First-principles data

With Boltzmann equation in r²SCAN+U, we obtain for triclinic Li3Ni5O10 (P1) a coherence fraction κC/κL at 300 K (r2SCAN+U, BTE) of 7.10 % and an average frequency-normalised phonon broadening at 300 K from r2SCAN+U Boltzmann transport calculations of 1.81 %.
With Boltzmann equation in r²SCAN+U, we obtain for alpha-trimanganese tetroxide a coherence fraction κC/κL at 300 K (r2SCAN+U, BTE) of 3.84 % and a mean fractional phonon linewidth ⟨Γ/ω⟩ at T = 300 K from r²SCAN+U of 1.5 %.
With Boltzmann equation in r²SCAN+U, we obtain for NiCoV4O12 (C2) a coherence fraction κC/κL at 300 K (r2SCAN+U, BTE) of 18.96 % and an average frequency-normalised phonon broadening at 300 K from r2SCAN+U Boltzmann transport calculations of 3.35 %.
With Boltzmann equation in r²SCAN+U, we obtain for quadruple perovskite YCu3Mn4O12 a coherence fraction κC/κL at 300 K (r2SCAN+U, BTE) of 6.00 % and an average frequency-normalised phonon broadening at 300 K from r2SCAN+U Boltzmann transport calculations of 1.40 %.
Calculations on triclinic Li2CuW2O8 (P-1) with Boltzmann equation in r²SCAN+U yield a coherence fraction κC/κL at 300 K (r2SCAN+U, BTE) of 8.00 % and an average frequency-normalised phonon broadening at 300 K from r2SCAN+U Boltzmann transport calculations of 2.40 %.
Calculations on trigonal MgZnNiTi3O9 (P3) with Boltzmann equation in r²SCAN+U yield a coherence fraction κC/κL at 300 K (r2SCAN+U, BTE) of 14.25 % and an average frequency-normalised phonon broadening at 300 K from r2SCAN+U Boltzmann transport calculations of 2.41 %.
With Boltzmann equation in r²SCAN+U, we obtain for CrSbO4 (I41md) a coherence fraction κC/κL at 300 K (r2SCAN+U, BTE) of 1.38 % and a mean fractional phonon linewidth ⟨Γ/ω⟩ at T = 300 K from r²SCAN+U of 0.6 %.
With Boltzmann equation in r²SCAN+U, we obtain for galaxite (manganese(II) aluminate) a coherence fraction κC/κL at 300 K (r2SCAN+U, BTE) of 3.66 % and an average frequency-normalised phonon broadening at 300 K from r2SCAN+U Boltzmann transport calculations of 1.09 %.
With Boltzmann equation in r²SCAN+U, we obtain for orthorhombic Li2CoF4 (Imma) a coherence fraction κC/κL at 300 K (r2SCAN+U, BTE) of 12.93 % and an average frequency-normalised phonon broadening at 300 K from r2SCAN+U Boltzmann transport calculations of 4.84 %.
With Boltzmann equation in r²SCAN+U, we obtain for triclinic Cu3Mo2O8(OH)2 (P-1) a coherence fraction κC/κL at 300 K (r2SCAN+U, BTE) of 19.47 % and an average frequency-normalised phonon broadening at 300 K from r2SCAN+U Boltzmann transport calculations of 3.97 %.
With Boltzmann equation in r²SCAN+U, we obtain for orthorhombic Cu3VO6 (Cmc2_1) a coherence fraction κC/κL at 300 K (r2SCAN+U, BTE) of 33.00 % and a mean fractional phonon linewidth ⟨Γ/ω⟩ at T = 300 K from r²SCAN+U of 7.0 %.
Calculations on orthorhombic lithium nickel vanadate (LiNiVO4) (Imma) with Boltzmann equation in r²SCAN+U yield a coherence fraction κC/κL at 300 K (r2SCAN+U, BTE) of 5.49 % and an average frequency-normalised phonon broadening at 300 K from r2SCAN+U Boltzmann transport calculations of 2.49 %.
With Boltzmann equation in r²SCAN+U, we obtain for MgV5O12 (P1) a coherence fraction κC/κL at 300 K (r2SCAN+U, BTE) of 24.11 % and an average frequency-normalised phonon broadening at 300 K from r2SCAN+U Boltzmann transport calculations of 3.56 %.
With Boltzmann equation in r²SCAN+U, we obtain for NbV3O8 (Cm) a coherence fraction κC/κL at 300 K (r2SCAN+U, BTE) of 6.27 % and an average frequency-normalised phonon broadening at 300 K from r2SCAN+U Boltzmann transport calculations of 2.12 %.
With Boltzmann equation in r²SCAN+U, we obtain for tetragonal LiNiNbO4 (P4_322) a coherence fraction κC/κL at 300 K (r2SCAN+U, BTE) of 11.70 % and an average frequency-normalised phonon broadening at 300 K from r2SCAN+U Boltzmann transport calculations of 4.37 %.
Calculations on monoclinic Ba2CaCoCr2F14 (C2/c) with Boltzmann equation in r²SCAN+U yield a coherence fraction κC/κL at 300 K (r2SCAN+U, BTE) of 36.57 % and a mean fractional phonon linewidth ⟨Γ/ω⟩ at T = 300 K from r²SCAN+U of 4.0 %.
With Boltzmann equation in r²SCAN+U, we obtain for monoclinic Ca2CuSb2O8 (C2/m) a coherence fraction κC/κL at 300 K (r2SCAN+U, BTE) of 4.00 % and an average frequency-normalised phonon broadening at 300 K from r2SCAN+U Boltzmann transport calculations of 1.80 %.
With Boltzmann equation in r²SCAN+U, we obtain for triclinic CuZn2V2O8 (P-1) a coherence fraction κC/κL at 300 K (r2SCAN+U, BTE) of 5.81 % and a mean fractional phonon linewidth ⟨Γ/ω⟩ at T = 300 K from r²SCAN+U of 2.4 %.
With Boltzmann equation in r²SCAN+U, we obtain for Cu11V6O26 (P-1) a coherence fraction κC/κL at 300 K (r2SCAN+U, BTE) of 33.45 % and an average frequency-normalised phonon broadening at 300 K from r2SCAN+U Boltzmann transport calculations of 3.92 %.
Calculations on monoclinic Ba2SrY2Cu2PtO10 (C2/m) with Boltzmann equation in r²SCAN+U yield a coherence fraction κC/κL at 300 K (r2SCAN+U, BTE) of 10.34 % and an average frequency-normalised phonon broadening at 300 K from r2SCAN+U Boltzmann transport calculations of 2.02 %.
Calculations on orthorhombic Ca4Ti3O10 (Pbca) with Boltzmann equation in r²SCAN+U+rVV10 yield a coherence fraction κC/κL at 300 K (r2SCAN+U, BTE) of 37.15 % and an average frequency-normalised phonon broadening at 300 K from r2SCAN+U Boltzmann transport calculations of 3.28 %.
Calculations on schafarzikite-type NiSb2O4 with Boltzmann equation in r²SCAN+U yield a coherence fraction κC/κL at 300 K (r2SCAN+U, BTE) of 9.64 % and a mean fractional phonon linewidth ⟨Γ/ω⟩ at T = 300 K from r²SCAN+U of 2.0 %.
With Boltzmann equation in r²SCAN+U, we obtain for cubic manganese gallium oxide (MnGa2O4) (Fd-3m) a coherence fraction κC/κL at 300 K (r2SCAN+U, BTE) of 3.54 % and an average frequency-normalised phonon broadening at 300 K from r2SCAN+U Boltzmann transport calculations of 1.81 %.
Calculations on tetragonal manganese(IV) oxide (MnO2) (I4/m) with Boltzmann equation in r²SCAN+U yield a coherence fraction κC/κL at 300 K (r2SCAN+U, BTE) of 0.00 % and a mean fractional phonon linewidth ⟨Γ/ω⟩ at T = 300 K from r²SCAN+U of 0.4 %.
With Boltzmann equation in r²SCAN+U, we obtain for monoclinic NiMnP2O7 (C2) a coherence fraction κC/κL at 300 K (r2SCAN+U, BTE) of 21.43 % and an average frequency-normalised phonon broadening at 300 K from r2SCAN+U Boltzmann transport calculations of 6.01 %.
Calculations on tetragonal BaCaCu2O4 (P4/mmm) with Boltzmann equation in r²SCAN+U yield a coherence fraction κC/κL at 300 K (r2SCAN+U, BTE) of 5.29 % and an average frequency-normalised phonon broadening at 300 K from r2SCAN+U Boltzmann transport calculations of 2.92 %.
With Boltzmann equation in r²SCAN+U, we obtain for trirutile-type nickel(II) antimonate a coherence fraction κC/κL at 300 K (r2SCAN+U, BTE) of 1.00 % and an average frequency-normalised phonon broadening at 300 K from r2SCAN+U Boltzmann transport calculations of 0.80 %.
With Boltzmann equation in r²SCAN+U, we obtain for tetragonal FeCrTeO6 (P4_2nm) a coherence fraction κC/κL at 300 K (r2SCAN+U, BTE) of 1.35 % and an average frequency-normalised phonon broadening at 300 K from r2SCAN+U Boltzmann transport calculations of 0.84 %.
Calculations on orthorhombic Zn2VO4 (Imma) with Boltzmann equation in r²SCAN+U yield a coherence fraction κC/κL at 300 K (r2SCAN+U, BTE) of 9.58 % and an average frequency-normalised phonon broadening at 300 K from r2SCAN+U Boltzmann transport calculations of 3.62 %.
Calculations on MoO(PO4) (P4/n) with Boltzmann equation in r²SCAN+U+rVV10 yield a coherence fraction κC/κL at 300 K (r2SCAN+U, BTE) of 2.00 % and an average frequency-normalised phonon broadening at 300 K from r2SCAN+U Boltzmann transport calculations of 1.00 %.
With Boltzmann equation in r²SCAN+U, we obtain for monoclinic NiTeO4 (P2_1/c) a coherence fraction κC/κL at 300 K (r2SCAN+U, BTE) of 1.14 % and an average frequency-normalised phonon broadening at 300 K from r2SCAN+U Boltzmann transport calculations of 0.91 %.
Calculations on monoclinic Ca2Mn3O8 (C2/m) with Boltzmann equation in r²SCAN+U yield a coherence fraction κC/κL at 300 K (r2SCAN+U, BTE) of 2.00 % and a mean fractional phonon linewidth ⟨Γ/ω⟩ at T = 300 K from r²SCAN+U of 0.8 %.